Simulation summary

## TlNiGaF6 (P312), neutral F vacancy, 27-atom cell
DFT-r2SCAN results
total spin moment m$_{s}$ of the cell: 5 Bohr magnetons
maximum local spin moment: 1.758 Bohr magnetons

## tetragonal Ta$_{3}$MoW$_{2}$Al$_{2}$ (No. 107)
optB88-vdW results
enthalpy of formation: -0.06 eV per atom